With HSE06 hybrid DFT, we obtain for Tc$_{\mathrm{Si}}$ in low quartz (SiO$_{2}$) (charge 0, spin 1/2, about C2 symmetry, nucleus: Si with 4 O at 1.61 to 1.62 Å, 3.16 Å from the atom with the most spin, mean of 2 alike) (remark: the ground state is unsure; the isotropic part lacks core polarization) a Si-29 contact hyperfine constant of -19.2 MHz and an anisotropic ²⁹Si hyperfine constant b (A∥ = a + 2b) of -1.74 MHz.

With r2SCAN ΔSCF on r2SCAN+rVV10 geometries, we obtain for a Ti atom (bonded to 4 N, and to As of the surface) of intact adsorbed Ti(NMe2)4 on GaAs(110) (clean surface) (coverage 0.74 per nm²) (remark: not checked against measurements; less sure for a transition metal in a compound) an initial-state part of the Ti 2p3/2 shift (relative to Ti bonded to 4 N in gaseous Ti(NMe2)4) of 2.59 eV.

Calculations on a Si atom (bonded to 4 N at 1.79 to 1.88 Å and 1 Si at 2.40 Å; bonded to the added Si; 6.2 Å into the amorphous Si3N4 from the other interface) at interstitial Si (charge 0; 6.6 Å into the amorphous Si3N4 from the interface) in a stack of SiO$_{2}$ film on Si$_{3}$N$_{4}$ with HSE06 ΔSCF (remark: atoms' shifts narrowly missed their lab check; one small model of the interface; includes a wider rearrangement of the stack; a bond of the stack has broken; the frozen core made Si's shifts 12% too large in test molecules) yield a Si 2p BE shift vs. the same atom without the defect of -0.78 eV.

Calculations on the reaction SiH2I2* → SiHI2* + H* on Si-terminated Mo5Si3(110) with r2SCAN+rVV10//rev-vdW-DF2 (remark: the same calculation in rev-vdW-DF2 missed its lab check; it probably has a faster way to split; further bonds break past the saddle) yield an activation energy (E$_{a}$) relative to the adsorbed reactant state of 0.97 eV and an energy of the activated complex relative to the reactant in the gas phase of -1.13 eV.

Calculations on Rh$_{\mathrm{i}}$ in ZrC (No. 225) with r2SCAN meta-GGA (remark: not checked against measurements; it pushes an atom of C off its site) yield a solution energy of Rh relative to bulk Rh of 6.33 eV.

With DD-PBE0 on HSE06 geometries, we obtain for the (Zn$_{\mathrm{Al}}$ + Mg$_{\mathrm{Al}}$) complex in AlN (charge +1, spin 3/2, about C1 symmetry, nucleus: Al with 4 N at 1.87 to 1.91 Å, 1.91 Å from the atom with the most spin, mean of 2 alike) (remark: the ground state is unsure; the isotropic part lacks core polarization) a ²⁷Al Fermi contact coupling A$_{iso}$ of -8.45 MHz and a ²⁷Al anisotropic hyperfine constant b (A∥ = a + 2b) of 0.37 MHz.

With HSE06 ΔSCF on r2SCAN+rVV10 geometries, we obtain for a surface O atom (bonded to 2 Al, and to Si of the adsorbate; accepting an H bond from O; 0.1 Å above the adsorbate-free surface's top heavy atom; one of 2 alike) beside the adsorbed product of the step O-H* + O-Si(OEt)3* → (O)2Si(OEt)2* + EtOH (earlier: Si(OEt)4 binds at O-H and loses OEt as EtOH) on hydroxylated α-Al$_{2}$O$_{3}$(0001) slab carrying 15.3 bridging OH groups per square nanometer of surface (coverage 0.73 per nm²) (remark: its lab check passed, but had no case like this; the product may have lower forms) an O 1s BE (vs. E$_{vac}$ of the adsorbate-free surface, one-point calibration to experiment) of 535.17 eV and an O 1s CLS relative to the substrate component of 1.01 eV.

Calculations on the dissociation of adsorbed N$_{2}$O into adsorbed NO and N on Cl-precovered Ir(111) (7.8 Cl atoms per nm²) (1.03 nm² cell) with rev-vdW-DF2 (remark: not checked against measurements; the layer rearranges into a higher form than its reference, and a lower one may exist; the search may have missed a lower arrangement of the layer) yield a reaction energy E$_{rxn}$, non-interacting separate adsorbates of -0.42 eV.

Calculations on Mg diffusion by exchange with a vacancy in IrSi (No. 62) (on Si's site, paired with a vacancy of Si, axes b < a < c) with optB86b-vdW on r2SCAN geometries (remark: the same calculation in r2SCAN missed its lab check; an upper bound) yield an activation energy for diffusion with a frozen-in vacancy concentration of 0.96 eV.

With DD-RSH-CAM, we obtain for Co$_{\mathrm{Hf}}$ in t-HfO$_{2}$ a shortest Co–O bond length, q = +7 of 1.83 Å, a magnitude of the Co displacement from its lattice site for defect charge +7 of 0.56 Å, a shortest Co–O bond length, q = +4 of 1.89 Å, a magnitude of the Co displacement from its lattice site for defect charge +4 of 0.44 Å, a shortest Co–O bond length, q = -1 of 1.89 Å and a magnitude of the Co displacement from its lattice site for defect charge -1 of 0.05 Å.

With optB86b-vdW on r2SCAN geometries, we obtain for Ag diffusion by exchange with a vacancy in MoC (No. 187) (on Mo's site, paired with a vacancy of Mo) (remark: not checked against measurements; activation energies built on it missed their lab check) a migration energy in the (001) plane of 3.39 eV, an upper-bound activation energy for migration in three dimensions of 3.69 eV and a highest saddle-point energy for solute jumps, relative to the most stable solute–vacancy pair of 2.58 eV.

With r2SCAN+rVV10, we obtain for one CO2 molecule in borosilicate glass with four B to 15 Si (modelled as Si30B8O72) (at one cell's lowest site, centred 2.67 Å from the nearest atom of the undisturbed glass, closest contact O to B 2.75 Å, at rest) (remark: the glass is a bond-switching model; a lower site may be missing) a net charge of the molecule from Bader analysis of -0.01 e, a maximum bond length in the molecule of 1.169 Å, a Δr$_{max}$ of the host atoms of 0.24 Å and a strain energy of the glass network of 0.04 eV.

Calculations on the (Sc$_{\mathrm{Zr}}$ + Cl$_{\mathrm{O}}$) complex in baddeleyite (ZrO$_{2}$) (charge +1, spin 1/2, on the O site with 3 Zr at a mean 2.09 Å, about C1 symmetry, nucleus: O with 3 Zr at 2.04 to 2.17 Å, 2.65 Å from the atom with the most spin) with DD-PBE0 on HSE06 geometries (remark: this charge is never the stable one) yield an a$_{iso}$(¹⁷O) of -8.70 MHz, a ¹⁷O anisotropic HFCC A$_{aniso}$ (A∥ = A$_{iso}$ + 2A_aniso) of -9.07 MHz, a nuclear quadrupole coupling constant of ¹⁷O of -0.88 MHz and a Voronoi spin population of the atom of 0.052 electrons.

With r2SCAN+rVV10, we obtain for a Si atom (in H5Si2; bonded to 2 H and Si, and to O of the surface) of reacted Si2H6 (split into H5Si2 (on O) and H (on Ga)) on beta-Ga$_{2}$O$_{3}$ (010) (clean surface) (coverage 0.73 per nm²) (remark: the surface is metastable, as it has a lower form; other products may be lower) a silicon–hydrogen bond length of 1.49 Å, a silicon–silicon bond length of 2.34 Å, a Si–O(surf) bond length of 1.66 Å and a height z (z = 0 at the top heavy atom of the adsorbate-free surface) of 1.5 Å.

Calculations on Al substituting for Mo at the coincidence interface of tetragonal MoSi2(110) with two sheets of graphene (one solute atom per 0.71 nm², matched at 4:13 surface cells, rotated by 13.9°, graphene strained by 2.1% and 1.8%) with r2SCAN+rVV10 (remark: not checked against measurements; an idealized interface, with no sites tried inside the graphene) yield a substitutional-solute segregation energy to the MoSi$_{2}$ fracture surface from bulk MoSi$_{2}$ (negative for favorable segregation) of -3.23 eV.

Calculations on an In atom (neighbours O at 2.06, 2.07, 2.13, 2.25, 2.28 and 2.31 Å; nearest metal Ga at 3.01 Å; 6.8 Å from the defect) at an O vacancy holding one H (charge 0; as H on metal; the missing O was bonded to 3 In; nearest metals In at 2.2 Å, In at 2.3 Å, In at 2.4 Å, Zn at 3.2 Å and In at 3.7 Å) in amorphous InGaZnO$_{4}$ with a low mass density of 4.75 g cm⁻³ with r2SCAN meta-GGA (remark: not checked against measurements; a learned potential made the glass; it may ionize in a larger cell; this method's Ga and In couplings were 30 to 70% too small in two measured radicals; the isotropic part lacks core polarization; this form is never the stable one in HSE06) yield an A$_{iso}$(¹¹⁵In) of 110 MHz, a ¹¹⁵In hyperfine interaction along the principal axis of weakest coupling of 109 MHz, a principal ¹¹⁵In hyperfine coupling constant of intermediate magnitude of 109 MHz and a largest-magnitude eigenvalue of the In-115 hyperfine matrix of 112 MHz.